Computed values

In3GaP3Sb [Pm], +0.5% uniaxial strain along [010] by PBEsol -> lattice constant a 7.256 Å, lattice constant b 4.199 Å, lattice constant c 7.294 Å, density 4.978 g/cm³, mean distance to the nearest neighbour 2.502 Å, shortest distance from P to its first shell of neighbours 2.407 Å